Simulation summary

* Bi<sub>2</sub>Te<sub>3</sub>SeCl<sub>8</sub> (P1): HSE06+D3 density 4.132 g/cm³, mean distance to the nearest neighbour 2.616 Å, lattice constant a 7.158 Å, lattice constant b 7.386 Å, lattice constant c 9.184 Å, mean distance from Te to its 2 nearest neighbours 2.602 Å
* Ir2AlInO8 (P-1): r2SCAN density 8.353 g/cm³, mean distance to the nearest neighbour 1.922 Å, lattice constant a 4.598 Å, lattice constant b 5.478 Å, lattice constant c 5.525 Å, mean distance from In to its 6 nearest neighbours 2.129 Å
* TiZrHfTe<sub>4</sub>Se<sub>2</sub> (Cm): r2SCAN+D3(BJ) density 6.500 g/cm³, mean distance to the nearest neighbour 2.707 Å, lattice constant a 14.49 Å, lattice constant b 3.834 Å, lattice constant c 9.590 Å, β of the conventional cell 109.0 °
* TiK2BrCl5 (I4mm, tetragonal): HSE06 density 2.508 g/cm³, mean distance to the nearest neighbour 2.619 Å, lattice constant a 7.061 Å, lattice constant c 10.18 Å, mean distance from K to its 12 nearest neighbours 3.557 Å
* Ti2MoP2 (P4/mbm): r2SCAN density 5.974 g/cm³, mean distance to the nearest neighbour 2.485 Å, lattice constant a 6.395 Å, lattice constant c 3.447 Å, mean distance from Mo to its 4 nearest neighbours 2.473 Å
* Ga<sub>4</sub>NiCoBa<sub>2</sub> (P-1): r2SCAN density 6.391 g/cm³, mean distance to the nearest neighbour 2.633 Å, lattice constant a 6.369 Å, lattice constant b 8.164 Å, lattice constant c 8.174 Å, mean distance from Ni to its 6 nearest neighbours 2.477 Å
* Cu<sub>3</sub>Ba<sub>2</sub>O<sub>5</sub> (Cmmm): r2SCAN density 6.054 g/cm³, mean distance to the nearest neighbour 2.081 Å, lattice constant a 3.983 Å, lattice constant b 19.52 Å, lattice constant c 3.848 Å, mean distance from Ba to its 8 nearest neighbours 2.773 Å
* In3Bi3S8 (R-3m): r2SCAN density 5.422 g/cm³, mean distance to the nearest neighbour 2.649 Å, lattice constant a 8.170 Å, lattice constant c 19.51 Å, mean distance from S to its 4 nearest neighbours 2.754 Å
* Y<sub>2</sub>Sc<sub>2</sub>GeBiTe<sub>2</sub> (P2/m): r2SCAN density 6.112 g/cm³, mean distance to the nearest neighbour 2.915 Å, lattice constant a 7.366 Å, lattice constant b 4.245 Å, lattice constant c 7.371 Å, β of the conventional cell 108.5 °
* Mo<sub>2</sub>Si (P-31m): r2SCAN density 6.913 g/cm³, mean distance to the nearest neighbour 2.410 Å, lattice constant a 5.867 Å, lattice constant c 5.318 Å, mean distance from Mo to its 4 nearest neighbours 2.449 Å
* Ag<sub>3</sub>ScAsPO<sub>8</sub> (Cm): HSE06 density 5.430 g/cm³, mean distance to the nearest neighbour 1.783 Å, lattice constant a 8.921 Å, lattice constant b 5.668 Å, lattice constant c 7.316 Å, β of the conventional cell 95.08 °
* GaAlNa<sub>4</sub>F<sub>10</sub> (C2/m): HSE06 density 3.062 g/cm³, mean distance to the nearest neighbour 1.966 Å, lattice constant a 6.536 Å, lattice constant b 10.28 Å, lattice constant c 6.554 Å, β of the conventional cell 111.1 °